DFT-r2SCAN gives Mg2Ir5GeB2 (space group P4/mbm) (remark: metallic, and in good metals electrons carry most of the heat) a ratio of bulk modulus to shear modulus of 2.15, a longitudinal wave speed cL of 5.29 km s⁻¹, a vt of 2.83 km s⁻¹, a mean acoustic wave velocity of 3.16 km s⁻¹, a Debye temperature of 401 K and a minimum phonon thermal conductivity of 1.1 W m-1 K-1.